{"compound": "α-cristobalite SiO2(101) with 4.9 Q3 silanols (single Si-OH) per nm²", "system": "reaction O-SiH2Me* + O3 → O-SiH2(OOOMe)* (oxidant's insertion; following O-H* + SiH3Me → O-SiH2Me* + H2; the grafted Si is bonded to one O of the surface), surface supercell of 1.63 nm²", "method": "rev-vdW-DF2//r2SCAN+rVV10", "remark": "not checked against measurements", "E_ads before reaction (negative = bound) [eV]": -0.25, "energy of reaction, from isolated reactants to product [eV]": -2.75}
{"compound": "clean GaAs (110)", "system": "reaction CCl4(g) → CCl3* + Cl* (dissociative adsorption; CCl3 goes to the As atom and Cl to the Ga atom) at two top atoms that face each other across a trough (bare Ga and bare As), surface supercell of 1.35 nm²", "method": "rev-vdW-DF2//r2SCAN+rVV10", "remark": "not checked against measurements", "E_ads before reaction (negative = bound) [eV]": -0.38, "energy of reaction, from isolated reactants to product [eV]": -1.29}
{"compound": "GaN(0001), with OH on three in four of the top Ga atoms and H2O on the rest", "system": "reaction O-H* + SiH3(NiPr2) → O-SiH3* + HNiPr2 (first ligand exchange), 1.05 nm² cell", "method": "ωB97M-V//r2SCAN+rVV10", "remark": "not checked against measurements; the polar slab has an unscreened field", "E_ads before reaction (negative = bound) [eV]": -0.61, "reaction energy from separated reactants to separated products, best site found [eV]": -0.75}
{"compound": "beta-ZrF4 (-111)", "system": "ligand transfer F* + SiBr4 → Br* + SiFBr3, which hands Br to a top Zr atom (originally bonded to 6 F), cell area 1.80 nm²", "method": "HSE06-D3(BJ)//r2SCAN+rVV10", "remark": "not checked against measurements", "E_ads before reaction (negative = bound) [eV]": -0.65, "net reaction energy including product desorption, relative to the separated reactants [eV]": -0.24, "reaction energy before product desorption, relative to the separated reactants [eV]": -0.90, "desorption energy of the volatile product [eV]": 0.66}
{"compound": "hydroxylated α-Al2O3(0001) surface (15.3 bridging OH nm⁻²)", "system": "reaction O-H* + CoCp(CO)2 → O-Co(CO)2* + CpH (first ligand exchange), surface supercell of 1.37 nm²", "method": "HSE06-D3(BJ)//r2SCAN+rVV10", "remark": "not checked against measurements", "E_ads before reaction (negative = bound) [eV]": -0.87, "reaction energy ΔE, separated reactants → adsorbed products (before desorption) [eV]": 1.85}
{"compound": "AlN(10-10), with one OH on each top Al and one H on each top N", "system": "reaction O-H* + WF6 → O-WF5* + HF (first ligand exchange), 0.93 nm² cell", "method": "HSE06-D3(BJ)//r2SCAN+rVV10", "remark": "not checked against measurements; other bonds change too", "E_ads before reaction (negative = bound) [eV]": -1.24}
{"compound": "buckled-dimer p(2×2) phase of the pristine Si(100) surface", "system": "etch step CF3I(g) → CF3 (on 1 Si) + I (on 1 Si) (CF3I breaking its C-I bond), in-plane cell area of 1.18 nm²", "method": "r2SCAN+rVV10", "remark": "not checked against measurements", "adsorption energy E_ads before reaction (negative = exothermic) [eV]": -0.72, "ΔE_rxn from isolated reactants to product [eV]": -3.41, "reaction energy of the same dissociation, from separated reactants to the lowest product found (bonding may differ from the equation) [eV]": -3.59}
{"compound": "β-Si3N4(0001) with 6.0 NH2 and 6.0 NH per nm²", "system": "reaction N-H* + VO(OiPr)3 → N-VO(OiPr)2* + iPrOH (first ligand exchange), 1.50 nm² cell", "method": "RPBE//r2SCAN+rVV10", "remark": "not checked against measurements", "E_ads before reaction (negative = bound) [eV]": 0.33, "overall reaction energy, from separated reactants to separated products [eV]": 0.60, "reaction energy ΔE, separated reactants → adsorbed products (before desorption) [eV]": 0.83, "desorption energy of the gas-phase product [eV]": -0.24}
{"compound": "InN(0001) with co-adsorbed H on surrounding sites", "system": "reaction H2(g) + C2H5* → H* + C2H6(g) (exchange with a surface group; the molecule's H atom bonds to the surface group's C atom, and the rest of the molecule stays on the surface) at a surface In atom, H on 3 of every 4 surface atoms, including a neighbouring In, 1.30 nm² slab cell", "method": "r2SCAN+rVV10", "remark": "not checked against measurements", "E_ads before reaction (negative = bound) [eV]": -0.18, "overall reaction energy, from separated reactants to separated products [eV]": -0.16, "reaction energy ΔE, separated reactants → adsorbed products (before desorption) [eV]": -0.61, "desorption energy of the gas-phase product [eV]": 0.45}
{"compound": "H-terminated Ge(110)", "system": "reaction SiH3CH3(g) + H* → SiH2CH3* + H2(g) (exchange with a surface group; the two bonds swap partners) at a surface Ge atom, surface supercell of 1.36 nm²", "method": "HSE06-D3(BJ)//r2SCAN+rVV10", "remark": "not checked against measurements", "E_ads before reaction (negative = bound) [eV]": -0.28, "overall reaction energy, from separated reactants to separated products [eV]": -0.40, "reaction energy ΔE, separated reactants → adsorbed products (before desorption) [eV]": -0.45, "desorption energy of the gas-phase product [eV]": 0.05}
{"compound": "otherwise clean InAs(110) surface", "system": "reaction AsH2C(CH3)3(g) + CH3* → AsHC(CH3)3* + CH4(g) (exchange with a surface group; the molecule's H atom bonds to the surface group's C atom, and the rest of the molecule stays on the surface) at a surface In atom, with an H-terminated As neighbour, 1.57 nm² supercell", "method": "ωB97M-V//r2SCAN+rVV10", "remark": "not checked against measurements", "E_ads before reaction (negative = bound) [eV]": -1.09, "overall reaction energy, from separated reactants to separated products [eV]": -1.12, "reaction energy ΔE, separated reactants → adsorbed products (before desorption) [eV]": -1.40, "desorption energy of the gas-phase product [eV]": 0.28}
{"compound": "bare (-111) surface of monoclinic HfO2", "system": "reaction BCl3 → BCl2* + Cl* (dissociative adsorption), simulation cell of area 1.31 nm²", "method": "RPBE//r2SCAN+rVV10", "remark": "not checked against measurements", "adsorption energy E_ads of the reactant (negative = exothermic) [eV]": -1.36, "reaction energy ΔEr with respect to the isolated reactants [eV]": -1.45, "reaction energy from infinitely separated reactants to the product, best site found [eV]": -1.30}
{"compound": "fluorinated (-111) surface of monoclinic ZrO2 with 18.0 F atoms per nm²", "system": "ligand transfer F* + SiCl4 → Cl* + SiFCl3, which hands Cl to a top Zr atom (originally bonded to 5 F and 3 O; already with 1 Cl in place of as many F), cell area 1.33 nm²", "method": "rev-vdW-DF2//r2SCAN+rVV10", "remark": "not checked against measurements; the starting surface has a lower form; the surface is metastable, as it has a lower form", "E_ads before reaction (negative = bound) [eV]": -0.35, "reaction energy before product desorption, relative to the separated reactants [eV]": 0.38, "reaction energy from the separated reactants to the separated products, in the surface's lowest form found [eV]": 0.06}
{"compound": "bare anatase TiO2(001)", "system": "etch step CH3F(g) → CH3 (on 1 O) + F (on 1 Ti), with the surface's Ti-O parted (CH3F breaking its C-F bond), 1.28 nm² cell", "method": "r2SCAN+rVV10", "remark": "not checked against measurements; the surface is metastable, as it has a lower form", "E_ads before reaction (negative = bound) [eV]": -0.71, "reaction energy referenced to the separated reactants [eV]": -2.58}
{"compound": "hydroxylated bixbyite In2O3(111), OH_br density = 3.4 nm⁻² (br = bridging)", "system": "reaction OH* + H2O2 → OOH* + H2O (surface group's replacement), surface supercell of 1.78 nm²", "method": "RPBE//r2SCAN+rVV10", "remark": "not checked against measurements", "E_ads before reaction (negative = bound) [eV]": -0.68, "overall reaction energy, from separated reactants to separated products [eV]": -0.10, "reaction energy ΔE, separated reactants → adsorbed products (before desorption) [eV]": -0.35, "desorption energy of the gas-phase product [eV]": 0.25}
{"compound": "(100) LiF", "system": "ligand transfer F* + Ti(NMe2)4 → NMe2* + TiF(NMe2)3, which hands NMe2 to a top Li atom (originally bonded to 5 F), cell area 1.18 nm²", "method": "HSE06-D3(BJ)//r2SCAN+rVV10", "remark": "not checked against measurements", "E_ads before reaction (negative = bound) [eV]": -0.95, "net reaction energy including product desorption, relative to the separated reactants [eV]": 1.59, "reaction energy before product desorption, relative to the separated reactants [eV]": 1.04, "desorption energy of the volatile product [eV]": 0.55}